DFT results

According to ωB97M-V//ωB97X-D3(BJ), gaseous MnCp(C2H4)(CO)2⁺ (cation of: dicarbonyl(cyclopentadienyl)(ethylene)manganese) has a ground-state spin multiplicity of 2.